Simulation summary

* Al2PAs (space group Cm): r²SCAN mean electronic dielectric constant ε∞ 7.757, long-wavelength refractive index n∞ averaged over polarisation directions 2.785
* griceite (LiF): PBEsol mean electronic dielectric constant ε∞ 2.088, long-wavelength refractive index n∞ averaged over polarisation directions 1.445, Δn (ne − no) 0.000 [experiment: electronic permittivity 1.92 (square of refractive index), refractive index 1.392 (at 632.8 nm)]
* SrCd3F8 (space group Pm-3m): PBEsol mean electronic dielectric constant ε∞ 2.706, long-wavelength refractive index n∞ averaged over polarisation directions 1.645, Δn (ne − no) 0.000
* CsRbAgInCl6 (space group F-43m): PBE (remark: doubtful) mean electronic dielectric constant ε∞ 3.603, long-wavelength refractive index n∞ averaged over polarisation directions 1.898
* Si3GeO8 (space group C2): PBEsol mean electronic dielectric constant ε∞ 2.412, long-wavelength refractive index n∞ averaged over polarisation directions 1.553